Crystal  Symmetry  System  Functional  Result
Rh2WO6  Pbcn  -  r²SCANh  D_calc 8.45 g/cm^3; energy relative to competing phases 146 meV atom⁻¹
BiSb  R3m  no spin  r²SCAN+rVV10  E_form 0.0 eV per atom
FeNb4Te4  P4/mcc  -  r2SCAN meta-GGA  D_calc 5.55 g/cm^3; energy relative to competing phases -29 meV atom⁻¹; cohesive energy per atom 4.87 eV per atom; electronic density of states at the Fermi level N(EF) 0.44 per eV per atom
BaV3Rh5  P21/m  -  r2SCAN meta-GGA  volume per atom 19 A^3/atom
FeSc2TaS6  P3m1  -  r²SCAN+rVV10  site magnetic moment (max.) 3.36 μB; magnetization 0.00 T; energy change from FM to the most stable non-FM ordering -12 meV per magnetic atom
Mg2Ga2O5  P2  -  r2SCAN meta-GGA  net spin moment 0.0 Bohr magnetons per atom
V2FeIr  Pccm  -  r2SCAN meta-GGA  volume per atom 13 A^3/atom
Sr2MoO5  P21/c  -  r2SCAN meta-GGA  E_form -2.8 eV per atom
La2GeTe4  C2/m  -  r²SCAN+rVV10  E_form -1.3 eV per atom
FeHf2ZrN5  Cmc21  -  r2SCAN meta-GGA  site magnetic moment (max.) 3.27 μB; magnetization 0.00 T
TiMnCo4Ge2  Amm2  (011) surface  r2SCAN meta-GGA  surface energy per unit area 1.8 J/m²
Sr4ScO5  C2/m  -  r2SCAN meta-GGA  volume per atom 19 A^3/atom